DFT results

crystal, symmetry, theory, elastic tensor component C44 [GPa], ν (Hill average), v_L (polycrystal) [km/s], v_t (polycrystal) [km/s], elastic Debye temperature θ_D [K]
Sr3Sc4O9, R-3, rigid-ion Morse (force field), 55.35, 0.288, 7.152, 3.901, 537.8
Ru2Al7, P-31m, PET-OMat-S (machine-learned potential), 54.55, 0.345, 6.097, 2.965, 400.7
TiTaW2, F-43m, BEEF-vdW, 81.14, 0.341, 4.684, 2.299, 301.2
B4P2BiSb, P-4m2, PET-OMat-S (machine-learned potential), 106.1, 0.177, 6.348, 3.977, 525.2